First-principles data

formula & case & functional & remark & result \\
\hline
Co substituting for Al at the Σ5 (210)[001] symmetric tilt grain boundary in NiAl with the CsCl structure & Γ = 1/0.73 atoms/nm² & DFT-r2SCAN & not checked against measurements; the host has moments that may be an artifact & Rice-Wang ΔW$_{sep}$ per solute, no solute migration to a better surface site after cleavage (< 0 embrittling) 0.52 eV; ΔW$_{sep}$ (solute at its as-cleaved surface site) 0.11 J/m^2; free-surface segregation energy ΔE$_{seg}$^FS in NiAl, relative to the solute on a substitutional bulk site, with the solute where cleavage leaves it (negative = segregation favored) 0.22 eV \\
vapor-phase conversion of PtCl₂(CO)₂ to Pt(CH₃N(CH₃)NH)Cl(CO)₂ by protonolysis with (CH₃)₂NNH₂ (byproduct HCl) & - & transition-state theory with Eckart tunneling on PBE0-D3(BJ)//ωB97X-D3(BJ) & the same calculation in ωB97M-V missed its lab check on rates & log10 of the bimolecular rate constant in cm³/(molecule·s) at 100 °C (high-pressure limit) -34.2; log10 of the bimolecular rate constant in cm³/(molecule·s) at 200 °C (high-pressure limit) -30.3; log10 of the bimolecular rate constant in cm³/(molecule·s) at 300 °C (high-pressure limit) -27.7; log10 of the bimolecular rate constant in cm³/(molecule·s) at 400 °C (high-pressure limit) -25.9 \\
amorphous oxide of Ga and Zn in the atomic ratio 2:1 & Ga atom (with a share of the trapped electrons; neighbours O at 1.91, 1.94, 1.96 and 2.05 Å; nearest metal Zn at 2.59 Å; 1.55 Å from the defect) at an O vacancy (charge 0; the missing O was bonded to 2 Ga and 1 Zn; nearest metals Zn at 1.5 Å, Ga at 1.6 Å, Ga at 1.8 Å, Ga at 3.1 Å and Ga at 3.3 Å) & DFT-r2SCAN & a learned potential made the glass & gain ΔN$_{s}$ in sphere-integrated s-state occupation, referenced to the same atom in the defect-free system 0.06 \\
clean Rh(111) surface & C atom (bonded to H and 2 C, and to Rh of the surface; one of 3 alike) of intact adsorbed Ru(EtCp)2, areal coverage of 1.01 per square nanometer & r²SCAN+rVV10 & partly dissociated, with a bond stretched by over 18% & C–H bond length 1.08 Å; shortest C-C bond distance 1.43 Å; maximum bond distance r$_{max}$(C–C) 1.49 Å; adsorbate–surface C–Rh bond length 2.13 Å; z coordinate relative to the highest non-hydrogen atom of the slab without adsorbate 2.1 Å \\